DFT results

Crystal  Case  Theory  Remark  Offset of the highest occupied level from that of the polar Pca2_1 film, aligned at the anions [eV]  ΔEC relative to the polar Pca21 film (aligned at the anions) [eV]
tetragonal (P42/nmc) Hf0.5Zr0.5O2 doped with 6.25 at.% Ce (cation basis)  εxx = εyy = +3% referred to the polar phase's (111) plane, this phase's own lowest-energy orientation, one SQS realization, Hf15Zr15Ce2O64  HSE06 on r2SCAN+rVV10 geometries  not checked against measurements; the tetragonal cell is distorted, and is tetragonal only on average  -0.07  0.01
monoclinic (P21/c) Hf0.5Zr0.5O2 with Gd on 6.25% of the cation sites and compensating vacancies on 1.56% of the O sites  clamped to the polar phase's (001) plane at 0% biaxial strain, in its own lowest orientation, one quasi-random Hf15Zr15Gd2O63 cell  HSE06 on r2SCAN+rVV10 geometries  not checked against measurements; 4f levels left out  -0.06  0.43
polar orthorhombic (Pca21) HfO2  in-plane lattice fixed to the polar phase's (001) plane at -3% biaxial strain, most stable orientation of this phase  HSE06 on r2SCAN+rVV10 geometries  not checked against measurements  -0.11  -0.12
tetragonal P42/nmc HfO2 with Sr substituting 3.12% of the cation sites and charge-compensating vacancies on 1.56% of the O sites  εxx = εyy = +2% referred to the polar phase's (111) plane, this phase's own lowest-energy orientation, one SQS realization, Hf31SrO63  HSE06 on r2SCAN+rVV10 geometries  not checked against measurements; the tetragonal cell is distorted, and is tetragonal only on average  0.03  0.59
tetragonal P42/nmc Hf0.5Zr0.5O2 with Ca substituting 3.12% of the cation sites and charge-compensating vacancies on 1.56% of the O sites  εxx = εyy = +2% referred to the polar phase's (111) plane, this phase's own lowest-energy orientation, one SQS realization, Zr16Hf15CaO63  HSE06 on r2SCAN+rVV10 geometries  not checked against measurements; the tetragonal cell is distorted, and is tetragonal only on average  -0.06  0.43
tetragonal P42/nmc ZrO2 with Sr substituting 3.12% of the cation sites and charge-compensating vacancies on 1.56% of the O sites  εxx = εyy = -1% referred to the polar phase's (111) plane, this phase's own lowest-energy orientation, one SQS realization, Zr31SrO63  HSE06 on r2SCAN+rVV10 geometries  not checked against measurements  -0.06  0.43
Sc:Hf0.5Zr0.5O2 in the antipolar Pbca phase, 6.25 cation% Sc, with compensating V_O on 1.56% of O sites  εxx = εyy = 0% referred to the polar phase's (001) plane, this phase's own lowest-energy orientation, one SQS realization, Hf15Zr15Sc2O63  HSE06 on r2SCAN+rVV10 geometries  not checked against measurements  -0.11  -0.01
P21/c ZrO2 with 3.12% of the cations replaced by Mg, charge-balanced by O vacancies at 1.56% site concentration  εxx = εyy = +1% referred to the polar phase's (111) plane, this phase's own lowest-energy orientation, one SQS realization, Zr31MgO63  HSE06 on r2SCAN+rVV10 geometries  not checked against measurements; the monoclinic phase is strongly distorted  -0.15  -0.29
Ga:Hf0.5Zr0.5O2 in the antipolar Pbca phase, 6.25 cation% Ga, with compensating V_O on 1.56% of O sites  εxx = εyy = 0% referred to the polar phase's (111) plane, this phase's own lowest-energy orientation, one SQS realization, Hf15Zr15Ga2O63  HSE06 on r2SCAN+rVV10 geometries  not checked against measurements  -0.01  0.11
tetragonal ZrO2:Y,Nb (P42/nmc, 6.25% Y and 6.25% Nb relative to all cations)  εxx = εyy = -2% referred to the polar phase's (001) plane, this phase's own lowest-energy orientation, one SQS realization, Zr28Y2Nb2O64  HSE06 on r2SCAN+rVV10 geometries  not checked against measurements  -0.09  0.02
Hf0.5Zr0.5O2, tetragonal, S.G. P42/nmc  εxx = εyy = -2% referred to the polar phase's (111) plane, this phase's own lowest-energy orientation, one SQS realization, Hf16Zr16O64  HSE06 on r2SCAN+rVV10 geometries  not checked against measurements; the tetragonal cell is distorted, and is tetragonal only on average  -0.12  -0.35
monoclinic (P21/c) HfO2 with uncompensated vacancies on 1.56% of the O sites  clamped to the polar phase's (001) plane at -2% biaxial strain, in its own lowest orientation, Hf32O63 cell  HSE06 on r2SCAN+rVV10 geometries  not checked against measurements  -0.03  -0.20
tetragonal (P42/nmc) ZrO2 doped with 6.25 at.% Ce (cation basis)  εxx = εyy = +3% referred to the polar phase's (111) plane, this phase's own lowest-energy orientation, one SQS realization, Zr30Ce2O64  HSE06 on r2SCAN+rVV10 geometries  not checked against measurements; the tetragonal cell is distorted, and is tetragonal only on average  -0.09  -0.02
Ti-substituted Hf0.5Zr0.5O2 (monoclinic, P21/c) with a Ti cation fraction of 6.25%  εxx = εyy = +2% referred to the polar phase's (111) plane, this phase's own lowest-energy orientation, one SQS realization, Hf15Zr15Ti2O64  HSE06 on r2SCAN+rVV10 geometries  not checked against measurements  -0.13  0.05
ZrO2 + 6.25 at.% Ti (cation basis), orthorhombic Pbca, antipolar  εxx = εyy = 0% referred to the polar phase's (001) plane, this phase's own lowest-energy orientation, one SQS realization, Zr30Ti2O64  HSE06 on r2SCAN+rVV10 geometries  not checked against measurements  -0.12  -0.14
P21/c HfO2 with 3.12% of the cations replaced by Ba, charge-balanced by O vacancies at 1.56% site concentration  εxx = εyy = -2% referred to the polar phase's (001) plane, this phase's own lowest-energy orientation, one SQS realization, Hf31BaO63  HSE06 on r2SCAN+rVV10 geometries  not checked against measurements  -0.09  -0.03
tetragonal P42/nmc ZrO2 with Y substituting 6.25% of the cation sites and charge-compensating vacancies on 1.56% of the O sites  εxx = εyy = +1% referred to the polar phase's (111) plane, this phase's own lowest-energy orientation, one SQS realization, Zr30Y2O63  HSE06 on r2SCAN+rVV10 geometries  not checked against measurements  -0.14  0.64
tetragonal (P42/nmc) HfO2 with Si on 6.25% of the cation sites  clamped to the polar phase's (111) plane at -1% biaxial strain, in its own lowest orientation, one quasi-random Hf30Si2O64 cell  HSE06 on r2SCAN+rVV10 geometries  not checked against measurements; the tetragonal cell is distorted, and is tetragonal only on average  -0.16  0.08
monoclinic (P21/c) Hf0.5Zr0.5O2 with Si on 6.25% of the cation sites  clamped to the polar phase's (111) plane at -1% biaxial strain, in its own lowest orientation, one quasi-random Hf15Zr15Si2O64 cell  HSE06 on r2SCAN+rVV10 geometries  not checked against measurements; the monoclinic phase is strongly distorted  -0.06  -0.02
tetragonal (P42/nmc) Hf0.5Zr0.5O2 doped with 6.25 at.% Ge (cation basis)  εxx = εyy = +2% referred to the polar phase's (001) plane, this phase's own lowest-energy orientation, one SQS realization, Hf15Zr15Ge2O64  HSE06 on r2SCAN+rVV10 geometries  not checked against measurements; the tetragonal cell is distorted, and is tetragonal only on average  -0.05  0.17
polar orthorhombic (Pca21) Hf0.5Zr0.5O2 with La on 6.25% of the cation sites and compensating vacancies on 1.56% of the O sites  clamped to the polar phase's (111) plane at -2% biaxial strain, in its own lowest orientation, one quasi-random Hf15Zr15La2O63 cell  HSE06 on r2SCAN+rVV10 geometries  not checked against measurements  0.00  0.00
tetragonal P42/nmc ZrO2 with Sc substituting 6.25% of the cation sites and charge-compensating vacancies on 1.56% of the O sites  εxx = εyy = -3% referred to the polar phase's (111) plane, this phase's own lowest-energy orientation, one SQS realization, Zr30Sc2O63  HSE06 on r2SCAN+rVV10 geometries  not checked against measurements; the tetragonal cell is distorted, and is tetragonal only on average  -0.09  0.45
P21/c Hf0.5Zr0.5O2 with 3.12% of the cations replaced by Mg, charge-balanced by O vacancies at 1.56% site concentration  εxx = εyy = +1% referred to the polar phase's (111) plane, this phase's own lowest-energy orientation, one SQS realization, Zr16Hf15MgO63  HSE06 on r2SCAN+rVV10 geometries  not checked against measurements  -0.15  -0.09
Si-substituted ZrO2 (monoclinic, P21/c) with a Si cation fraction of 6.25%  εxx = εyy = -1% referred to the polar phase's (111) plane, this phase's own lowest-energy orientation, one SQS realization, Zr30Si2O64  HSE06 on r2SCAN+rVV10 geometries  not checked against measurements; the monoclinic phase is strongly distorted  -0.18  0.11